Computed values

Compound	Space group	Case	Method	Remark	Result	experiment
Cd2Ge	Fm-3m	-	r2SCAN meta-GGA	-	calculated bandgap 0.00 eV	-
platinum boride (Pt2B)	No. 58	-	DFT (PBEsol)	-	bulk modulus K 254 GPa	-
intermetallic HfZr3Pd2	No. 99	-	HISS	-	volume 19.9 Å3/atom	-
intermetallic Rh3Sn	No. 139	(100) plane strained biaxially by -1%	r²SCAN+SOC	-	density of states N(E) averaged over approximately E_F ± 0.2 eV 1.264 states/eV per atom; average Fermi velocity 2.020 10⁵ m/s	-
ZrCuGeSi	No. 129	-	r2SCAN meta-GGA	-	room-temperature resistivity 22.1 uOhm cm	-
RbK2LaCl6	R3	+4.5% uniaxial strain along [0001]	DFT (PBEsol)	-	lowest zone-centre optic mode frequency (negative when imaginary) 49.75 cm^-1; relative permittivity ε_r (electronic contribution, averaged over directions) 2.434; mean long-wavelength refractive index 1.560; linear birefringence (e-ray index minus o-ray index) 0.001	-
titanium aluminum germanide (TiAlGe)	No. 189	-	PET-OMat-S (machine-learned potential)	-	Hill shear modulus 31.02 GPa; VRH Young's modulus 85.15 GPa; elastic constant C11 157.2 GPa; elastic constant C12 107.3 GPa; elastic constant C13 78.06 GPa; elastic constant C33 161.8 GPa	-
Ga3Al2AsSb4	No. 160	uniaxial [0001] strain of -2.4%	DFT (PBEsol)	-	lowest zone-centre optic mode frequency (negative when imaginary) 32.05 cm^-1	-
Ag3AuTeSe	No. 8	-	r²SCAN+D3(BJ)	-	volume 24.9 Å3/atom	-
vanadium ruthenium germanide (VRuGe)	No. 187	-	SCAN	-	enthalpy of formation -0.34 eV/atom	-
indium gallium oxide (In3GaO6)	No. 36	at p = 12 GPa	r2SCAN meta-GGA	-	calculated bandgap 1.63 eV	-
In4Se5S	No. 8	uniaxial [010] strain of +1.2%	HSE06+D3(BJ)	-	calculated lowest direct band-gap energy E_dir 1.153 eV; strain energy per atom 0.986 meV atom⁻¹; longitudinal stress in uniaxial tension (+) or compression (−) 1.080 GPa	-
vanadium gallium fluoride (VGaF3)	No. 221	-	SevenNet-0 (machine-learned potential)	doubtful: the cell is unstable against strain in DFT	bulk modulus K 75 GPa	-
Ga2Al2N3As	No. 156	+3% (0001) biaxial strain, out-of-plane dimension fixed	PET-MAD-S 1.6 (machine-learned potential)	-	lowest zone-centre optic mode frequency (negative when imaginary) 84.02 cm^-1	-
B2NAs	No. 160	fixed B2NP cell	DFT (PBEsol)	-	lowest zone-centre optic mode frequency (negative when imaginary) 111.4 cm^-1	-
cesium zinc phosphide (CsZn4P3)	No. 166	-	r2SCAN meta-GGA	-	enthalpy of formation -0.38 eV/atom	-
ilmenite-type MnNiO3	-	(0001) plane strained biaxially by -1%	r2SCAN meta-GGA	-	lowest zone-centre optic mode frequency (negative when imaginary) 198.8 cm^-1	-
chromium iron cobalt germanide (CrFeCoGe)	No. 216	-	PET-OMat-S (machine-learned potential)	without LO-TO splitting	highest-frequency Γ mode without LO–TO splitting 243 cm^-1	-
TlO3Cl	No. 160	-	r2SCAN meta-GGA	-	a-axis lattice constant 6.049 Å; mass per unit volume 5.588 g/cm3; average nearest-neighbor distance ⟨d_NN⟩ 1.795 Å; average nearest-neighbor distance around Cl (CN = 3) 1.498 Å	a = 6.061, c = 8.149 Å (KBrO3 type), density = 5.5 g/cm³ (trigonal)
Hg2Mg4S3Se3	P3m1	-	DFT (PBEsol)	-	harmonic mean of the directional hole effective masses 0.309 m0; Hill shear modulus 15.62 GPa; VRH Young's modulus 42.66 GPa; elastic constant C11 77.01 GPa; elastic constant C12 47.24 GPa	-
cadmium zinc selenide (Cd2Zn3Se5)	No. 119	-	MACE-MPA-0 (machine-learned potential)	-	volume 26.2 Å3/atom	-
intermetallic CoNiCu	No. 107	-	OFR2	-	calculated bandgap 0.00 eV	-
K2SiH6 (potassium hexahydridosilicate)	No. 225	-	r2SCAN meta-GGA	-	lowest zone-centre optic mode frequency (negative when imaginary) 130.1 cm^-1	-
intermetallic Ag5Al	No. 123	at p = 6 GPa	DFT (PBEsol)	-	volume 15.7 Å3/atom	-
quaternary Heusler MnCoNiSn	F-43m	-1% biaxial strain in the (001) plane	MACE-MPA-0 (machine-learned potential)	-	lowest zone-centre optic mode frequency (negative when imaginary) 167.3 cm^-1	-
Ga5P4As	No. 44	-	DFT (PBEsol)	-	lowest zone-centre optic mode frequency (negative when imaginary) 72.08 cm^-1; relative permittivity ε_r (electronic contribution, averaged over directions) 11.16; direction-averaged lattice contribution to the thermal conductivity at room temperature 41.92 W m-1 K-1; mean phonon thermal conductivity κ_ph at room temperature, excluding phonon-isotope scattering 43.53 W m-1 K-1; mean long-wavelength refractive index 3.340	-
anatase titanium dioxide	No. 141	uniaxial [001] strain of +1.6%, laterally clamped	Buckingham (force field)	-	strain energy per atom 1.842 meV atom⁻¹; longitudinal stress in uniaxial tension (+) or compression (−) 3.229 GPa	-
CdSnGeZnO4	No. 6	under +4.5% shear between [010] and [001]	DFT (PBEsol)	without LO-TO splitting	highest-frequency Γ mode without LO–TO splitting 590 cm^-1	-
scandium aluminum nitride (Sc3AlN4)	No. 221	-	PBE0	-	calculated lowest direct band-gap energy E_dir 2.126 eV	-
intermetallic Y3PtAl3Sn2	No. 189	-	r2SCAN meta-GGA	-	room-temperature resistivity 57.1 uOhm cm	-
B8 barium oxide	-	(11-20) plane strained biaxially by -2%	sX-LDA	-	volume 18.8 Å3/atom	-
NaMnCl3 (sodium manganese trichloride)	No. 148	(11-20) plane strained biaxially by -3%	optB86b-vdW	-	calculated bandgap 2.06 eV	-